First-principles data

When AlInNAs (P3m1, #156) is calculated with MACE-MPA-0 (machine-learned potential) (remark: doubtful: the cell and its end members may not have kept one structure), the mixing energy relative to Al2NAs and In2NAs in the P3m1 structure is -20.96 meV per atom.